3C-SiC [F-43m], Nb on C's site, charge +3, Nb relaxed off the site, like an interstitial beside a vacancy, no free-carrier scattering, 1e20 defects/cm³
functional: r2SCAN + T-matrix and Boltzmann transport
remark: this method missed its lab check on dopants that give free carriers; may not be converged in the phonon mesh
lattice thermal conductivity at 300 K with defect scattering from the mass difference only: 214 W/(m·K)